Hf₀.₅Zr₀.₅O₂ (orthorhombic, (100) orientation) on SiO₂ (amorphous), Si atom (bonded to 3 O at 1.63 to 1.70 Å and 1 Si at 2.40 Å; 1.3 Å from the defect's centre; 0.7 Å into the amorphous SiO2 from the interface) at an O vacancy (charge 0; 1.9 Å into the amorphous SiO2 from the interface) in a stack | PBEsol ΔSCF on HSE06 geometries (remark: atoms' shifts narrowly missed their lab check; one small model of the interface; the alloy is an ordered stand-in; the frozen core made Si's shifts 12% too large in test molecules) | Si 2p chemical shift from the average binding energy in the bulk-like region of the amorphous SiO₂ in the absence of the defect: -0.60 eV | initial-state contribution to the Si 2p core-level shift relative to the mean line position inside defect-free amorphous SiO₂: 0.29 eV | core-hole screening part of the silicon 2p XPS peak shift from the mean position inside the defect-free amorphous SiO₂ layer: -0.89 eV
indium zinc oxide (amorphous, 1 In per 5 Zn), O atom (neighbours Zn at 1.90 Å (which has 3 O), Zn at 1.94 Å (4 O), Zn at 1.98 Å (4 O), Zn at 2.03 Å (4 O); 3.02 Å from the defect) at an O vacancy (charge 0; the missing O was bonded to 1 In and 3 Zn; nearest metals In at 2.1 Å, Zn at 2.2 Å, Zn at 2.5 Å, Zn at 2.7 Å and Zn at 3.1 Å) | LAK with a full core hole on r2SCAN geometries (remark: such values missed their lab check; a learned potential made the glass; it may ionize in a larger cell) | change in oxygen K-edge X-ray absorption onset energy from that of the same atom without the defect: -0.05 eV | O K-edge NEXAFS centroid shift referenced to the same atom without the defect: 0.16 eV
Si2Cl6 adsorbed on Si-terminated C54-TiSi2(111) precovered with 8.8 CH3 per nm², 1.36 nm² cell | rev-vdW-DF2 (remark: the surface itself rearranges; may include a further rebuilding of the surface) | Cl–Si bond length in the adsorbate: 2.05 angstrom | intramolecular Si–Si bond length of the adsorbed species: 2.35 angstrom
monoclinic HfO₂(001) after fluorination, with 7.6 F atoms/nm² in bridge sites, surface Hf atom (bonded to 4 O, 2 F and H, and to B of the adsorbate; 1.0 Å below the adsorbate-free surface's top heavy atom) beside reacted B2H6 (rearranged), coverage = 0.95/nm2 | PBEsol ΔSCF on r2SCAN+rVV10 geometries (remark: its lab check passed, but had no case like this; one of several forms of this termination; the surface is metastable, as it has a lower form; its calibration, in a metal, may not carry over; other products may be lower; less sure for a transition metal in a compound) | Hf 4f7/2 binding energy (referenced to the vacuum level of the adsorbate-free surface, calibrated to one measured line): 22.61 eV
the reaction RhCl(CO)2* → Rh(CO)2* + Cl* on Rh(211) precovered with 10.3 B per nm², 1.07 nm² cell | r2SCAN+rVV10//rev-vdW-DF2 (remark: the same calculation in rev-vdW-DF2 missed its lab check on clean surfaces' barriers; the slab's lower magnetic state isn't used) | E_a,app (from the gas-phase reactant): -4.22 eV
V_P near the Al₂O₃/InP(001) interface with In termination, 1.9 Å into the InP from interface 2, the lower cation-terminated (001) face of InP against Al2O3, at a site bonded to 4 In | HISS (remark: one site in one model; a metastable level in HSE06; the defect moves or rebonds away from this site; includes a wider rearrangement of the stack; the same calculation in HSE06 missed its lab check) | (+3/+2) charge transition level above the VBM of InP: 1.31 eV | (+2/+1) charge transition level above the VBM of InP: 1.29 eV
In₀.₅Ga₀.₅As(110) (clean surface), surface Ga atom (bonded to 3 As, and to 2 O of the adsorbate; 2.1 Å below the adsorbate-free surface's top heavy atom) beside reacted O3 (split into O2 (on As and Ga) and O (on As and Ga)), coverage = 0.69/nm2 | r2SCAN ΔSCF on r2SCAN+rVV10 geometries (remark: its lab check passed, but had no case like this; the alloy is an ordered stand-in; its calibration, in a metal, may not carry over; other products may be lower) | Ga 2p3/2 binding energy (referenced to the vacuum level of the adsorbate-free surface, calibrated to one measured line): 1121.92 eV
perovskite-phase SrTiO₃ with 2 erbium substituted for titanium and 1 oxygen vacancy for every 8 formula units, zero-stress geometry in P1, lowest-energy atomic arrangement found, axes chosen so that a_pc ≤ b_pc ≤ c_pc | r2SCAN+rVV10 (remark: not checked against measurements) | length of lattice vector a: 3.976 angstrom | lattice parameter b: 3.980 angstrom | lattice parameter c: 4.038 angstrom | cell volume per formula unit: 63.90 Å³ | average cation–anion–cation bond angle between linked octahedra: 162.1 ° | maximum angular distortion of the unit cell from 90°: 0.2 °
gallium zinc oxide (amorphous, 5 Ga per 1 Zn), O atom (neighbours Ga at 1.84 Å (which has 4 O), Ga at 1.87 Å (4 O), Ga at 1.88 Å (5 O); 1.93 Å from the defect) at an O vacancy (charge +2; the missing O was bonded to 3 Ga; nearest metals Ga at 2.0 Å, Ga at 2.1 Å, Ga at 2.7 Å, Ga at 2.9 Å and Ga at 3.3 Å) | HSE06 on r2SCAN geometries (remark: such values missed their lab check; a learned potential made the glass; includes a lasting rearrangement of the glass) | ¹⁷O QCC (C_Q): 5.52 MHz | η (EFG): 0.52
NbN (space group P-6m2), Ga dissolved, chemical potentials bounded by the elemental phases or spontaneous vacancy formation, competing compounds not considered | RPBE on r2SCAN geometries (remark: not checked against measurements) | equilibrium E_a for interstitial diffusion from the ground-state site, Nb-rich: 7.53 eV | equilibrium E_a for interstitial diffusion from the ground-state site, N-rich: 9.44 eV
V_Ga near the Al₂O₃/In₀.₅Ga₀.₅As(001) interface with As termination, IF 1, upper As-terminated (001) In₀.₅Ga₀.₅As face against Al₂O₃, depth 5.4 Å in In₀.₅Ga₀.₅As, NN: 4 As | HSE06 (remark: one site in one model; a metastable level; this method missed its lab check) | (-2/-3) charge transition level above the VBM of In₀.₅Ga₀.₅As: 0.52 eV | E_CBM(In₀.₅Ga₀.₅As) − ε(-2/-3): 0.00 eV | ε(-2/-3) − E_VBM, a-Al₂O₃: 4.58 eV | E_CBM(a-Al₂O₃) − ε(-2/-3): 0.85 eV
non-crystalline Ta₂O₅ carrying 4.7 OH per nm² of surface, Si atom (in Cl3Si; bonded to 3 Cl, and to O of the surface) of reacted SiCl4 (split into Cl3Si (on O) and Cl (with no bond to the surface)), coverage = 0.79/nm2 | PBEsol ΔSCF on r2SCAN+rVV10 geometries (remark: not checked against measurements; one small patch, and a learned potential made the glass; the surface is metastable, as it has a lower form; other products may be lower) | E_B(Si 2p3/2) − E_B(Si 2p3/2 of Si bonded to 4 Cl in gas-phase SiCl₄): -2.65 eV
freestanding (100)-oriented Hf₀.₅Zr₀.₅O₂ thin film 6 cation layers thick, cut from the ferroelectric orthorhombic Pca2_1 phase, c is the polar axis, cation planes alternate between Hf and Zr, in-plane strain +3% (biaxial), nothing adsorbed | HSE06 on r2SCAN+rVV10 geometries (remark: not checked against measurements; it may have no barrier to the lower form; only metastable) | vacuum level (VL) offset of the +P face with respect to the −P face: -0.43 eV
monoclinic ZrO₂ (space group P2₁/c), Zr-site Ga (Ga_Zr), spin magnetic moments of 2 and 1 μB in charge states +1 and 0, respectively, metastable in charge state +1 | DD-r2SCAN (remark: the same atoms are lower as another defect; such values missed their lab check) | vertical emission energy for radiative capture of an electron by the defect in charge state +1: 3.87 eV
pristine Mo(110) slab, band of the up-and-down vibration of H bonded to three Mo (mixed with the in-plane vibration of H bonded to three Mo; one mode per cell) at the reacting site before the step SiH3* → SiH2* + H* (earlier: SiH4 dissociates at its bond to H), lateral cell size 1.1 nm² | r2SCAN+rVV10 | contrib. of named motion to band: 63 %
α-cristobalite SiO₂ (101) with a trimethylsiloxy grafting density of 2.4 nm⁻² and a surface OH density of 2.4 nm⁻², O atom (in a molecule with no bond to the surface; bonded to H and C; donating an H bond to O) of intact adsorbed tBuCOOH, coverage = 0.61/nm2 | r2SCAN on r2SCAN+rVV10 geometries (remark: one of several forms of this termination; at best metastable, as a reacted form is lower) | ground-state QTAIM charge of O: -1.24 e | Bader charge on O in the core-hole state, including the charge of the hole: -0.76 e | ΔN_Bader of the adsorbate (core-hole state minus ground state, overestimates charge transfer): 0.09
H/Si₀.₅Ge₀.₅(100)-(2×1) at a coverage of one H on each dimer atom, etch step (*GeH)(*Si)2Si(OH) + H2O(g) + H2O(g) → (*GeH)(*Si)Si(OH)2 + *SiH + H2O(g) (H2O breaking the Si-Si back bond, with a second H2O as the proton's relay), 1.22 nm² surface cell, reaction at Si breaking its 2.36 Å bond, initial-state bond distances 1.66 Å (O), 2.35 Å (Si), 2.36 Å (Si) and 2.47 Å (Ge) | r2SCAN+rVV10 (remark: its k-points omit Γ, so the gap may be too wide; one random arrangement of the alloy) | energy of the highest occupied state of the initial slab, referenced to vacuum: -4.98 eV | pre-reaction lowest unoccupied energy level of the slab with respect to vacuum: -3.36 eV | highest occupied energy level of the slab relative to vacuum after the reaction step and removal of any gaseous product: -4.95 eV
diffusion of the Si self-interstitial along the coincidence interface of Si-terminated NiSi2(111) with N-terminated TiN(111), 7:12 supercell match, relative rotation 10.9°, with the strain (-2.8% and -2.8%) applied to TiN | PBEsol (remark: the same calculation in r2SCAN missed its lab check; an idealized interface) | migration barrier along [-101]: 1.32 eV | migration barrier along [1-21]: 1.32 eV
interstitial hydrogen near the HfSiO₄/Si(001) heterointerface, 3.7 Å on the Si side of interface 1, the top Si(001) face under HfSiO₄, coordinated by 2 Si at charge +1 and by 1 Si at charge -1 | HSE06 (remark: one site in one model) | M_tot (spin) for charge state 0: 1 μB | shortest bond length of the H atom, to Si, charge state 0: 1.583 angstrom | intrinsic atomic orbital (IAO) partial charge of H in charge state 0: -0.11 e | maximum Hirshfeld spin moment on a single atom (Si), charge state 0: 0.26 μB
gas-phase reaction Ir(Me-amd)(CO)₂ + Cl → Ir(CH₃NC(CH₂)NCH₃)(CO)₂ + HCl, Me-amd: N,N'-dimethylacetamidinate | PW6B95-D3(BJ)//ωB97X-D3(BJ) (remark: the same calculation in ωB97M-V missed its lab check on transition metals' reaction enthalpies) | enthalpy change of the reaction at 298 K: -34.9 kJ/mol
indium gallium oxide (amorphous, 1 In per 1 Ga), O atom (bonded to 3 Ga; 3.16 Å from the defect) at an O vacancy holding one H (charge +1; as H on metal; the missing O was bonded to 1 In and 2 Ga; nearest metals Ga at 1.6 Å, In at 2.2 Å, Ga at 2.8 Å, In at 3.4 Å and Ga at 3.6 Å) | r²SCAN (remark: not checked against measurements; a learned potential made the glass; includes a lasting rearrangement of the glass; without the cell's charged background, about 0.2 eV higher per unit of positive charge; with the core hole its sign may differ) | O 1s BE shift (initial state only) vs. mean O BE of the defect-free film: 0.21 eV | initial-state ΔBE(O 1s) vs. the same atom without the defect: 0.20 eV
SiH₂I₂ adsorbed on the clean GaN(10-10) surface, coverage 1.01 per nm², reacted: split into SiH2I (on Ga and N) and I (on Ga), 1 I-Si bond opened | r2SCAN+rVV10 (remark: not checked against measurements; other products may be lower) | adsorption energy of the reacted state relative to the gas-phase molecule (negative if exothermic): -3.57 eV
adsorbed Au monomer on compressively strained Cu(100) (3%, biaxial) | PBEsol (remark: the same calculation in r2SCAN+rVV10 missed its lab check on metal adatoms) | ΔE_ads from the free atom (negative = exothermic): -3.637 eV
gallium zinc oxide (amorphous, 2 Ga per 1 Zn), O atom (bonded to 1 Ga and 3 Zn; 2.39 Å from the defect) at an O vacancy holding two H (charge 0; as two H on metals; the missing O was bonded to 2 Ga and 1 Zn; nearest metals Ga at 1.7 Å, Ga at 1.9 Å, Zn at 2.0 Å, Zn at 3.0 Å and Ga at 3.1 Å) | LAK on r2SCAN geometries (remark: such values missed their lab check; a learned potential made the glass) | ¹⁷O QCC (C_Q): 2.10 MHz